LiBa₂AgTe₂F₂ in No. 49
functional: r2SCAN
bulk elastic modulus: 42 GPa

zinc beryllium selenide ZnBeSe₂ in No. 115
functional: r2SCAN+rVV10
bulk elastic modulus: 74 GPa

NaCaYMgCo3Si3 in P4/nmm
functional: r2SCAN+rVV10
bulk elastic modulus: 44 GPa

lithium silver tantalum oxide Li₇Ag₂Ta₁₅O₄₄ in No. 146
functional: r2SCAN
bulk elastic modulus: 164 GPa

LiBiO₂(OH)₂ in No. 12
functional: r2SCAN+D4
bulk elastic modulus: 52 GPa

Mo-Ir-Pt compound MoIrPt₇ in No. 42
functional: r2SCAN
bulk elastic modulus: 280 GPa

HgAl₂TeSe₃ in No. 1
functional: r2SCAN+rVV10
bulk elastic modulus: 39 GPa

Sc-Hf-Ta-Os compound Sc₅Hf₂Ta₃Os₁₀ in No. 139
functional: PBEsol
bulk elastic modulus: 236 GPa

HgAl₂SiAs₄ in No. 121
functional: r2SCAN+rVV10
bulk elastic modulus: 76 GPa

Sc-Ni-Ga compound ScNiGa₅ in No. 123
functional: r2SCAN
bulk elastic modulus: 98 GPa

iron oxide Fe₂O₃ in No. 12
functional: r2SCAN+U
bulk elastic modulus: 163 GPa
lab value: Fe2O3 (corundum type, R-3c): bulk modulus 225 GPa (Birch-Murnaghan fit, K' fixed at 4)

zirconium tantalum nitride Zr₃TaN₄ in No. 123
functional: PBEsol
bulk elastic modulus: 289 GPa

barium vanadium molybdenum oxide Ba₆VMo₅O₂₄ in No. 2
functional: r2SCAN+U
bulk elastic modulus: 63 GPa

Cu₉O₈(O₂) in No. 2
functional: r2SCAN+U+rVV10
bulk elastic modulus: 123 GPa

gallium niobium oxide GaNb₅O₁₂ in No. 65
functional: r2SCAN
bulk elastic modulus: 243 GPa

indium aluminum oxide InAlO₃ in No. 186
functional: r2SCAN
bulk elastic modulus: 207 GPa

In8SeS5Cl6 in Cm
functional: r2SCAN+rVV10
bulk elastic modulus: 26 GPa

Ba-Mg-Al compound Ba₆Mg₁₉Al₄ in No. 139
functional: r2SCAN
bulk elastic modulus: 30 GPa

Na₄Ga₃Ge₃O₁₂(OH) in No. 161
functional: r2SCAN
bulk elastic modulus: 54 GPa

Sc-Os compound Sc₂Os in No. 140
functional: r2SCAN
bulk elastic modulus: 111 GPa

CrRuB8 in P21212
functional: r2SCAN
bulk elastic modulus: 267 GPa

LiAsTeO₆ in No. 150
functional: r2SCAN+rVV10
bulk elastic modulus: 137 GPa

Mo2N in I41/amd
functional: PBEsol
bulk elastic modulus: 322 GPa
lab value: Mo2N (phase not stated): bulk modulus 301 GPa

Ag₄Hg₄V₃O₁₂(PO₄) in No. 5
functional: r2SCAN
bulk elastic modulus: 61 GPa

MnFe₂Sb₂(PO₄)₅(SO₄) in No. 1
functional: r2SCAN+U
bulk elastic modulus: 64 GPa

Hf2Pd4Pt9 in I4/m
functional: r2SCAN
bulk elastic modulus: 229 GPa

manganese iron copper arsenide Mn₄Fe₃CuAs₄ in No. 129
functional: r2SCAN
bulk elastic modulus: 95 GPa

Hf₃₂O₁₅N₃₂ in No. 1
functional: r2SCAN
bulk elastic modulus: 225 GPa

GdTeBr in No. 62
functional: r2SCAN+rVV10
bulk elastic modulus: 39 GPa

Sn8W8O33 in P1
functional: r2SCAN+U
bulk elastic modulus: 71 GPa

Zr₃P₂S₂ in No. 65
functional: r2SCAN
bulk elastic modulus: 100 GPa

nickel palladium indium nitride Ni₄Pd₂In₂N in No. 123
functional: r2SCAN
bulk elastic modulus: 170 GPa